Computed values

compound; symmetry; system; theory; remark; result
Si4C; C2; Bi substituting for Si (site 4 of 5), 1 in 32; PET-OMAD-S+D3(BJ) (machine-learned potential); -; substitution energy E_sub 2.42 eV
CsAuSe2S; C2/c; (001) surface, 10.6 Å film; r2SCAN+D3(BJ)+SOC; doubtful: it includes the strain energy of another functional's geometry; surface formation energy 0.20 J m⁻²
PtWNb₆; No. 139; Pt_{W}⁰ center, 32-atom cell; r²SCAN; -; "mean outward relaxation of the nearest neighbours around the defect 0.029 Å; largest atomic shift in the host crystal 0.038 Å"
RuCo2CuAl4; I4/mmm; (100) surface, 3.9 Å film; r²SCAN; -; vacuum work function 4.73 eV